Computed values

When the monocation [Mg(H2PO4)(H2O)5]⁺ in water solution (octahedral, singlet, ligand bound by 1 phosphoryl O, protonated at phosphoryl O ×2; ligand, in any protonation state: phosphate) is calculated with B3LYP-D4/C-PCM with no outer waters, the bond length from Mg to the ligand's phosphoryl O is 2.032 Å, the shortest Mg–O(water) distance is 2.088 angstrom and the maximum Mg–O(water) bond length is 2.119 angstrom.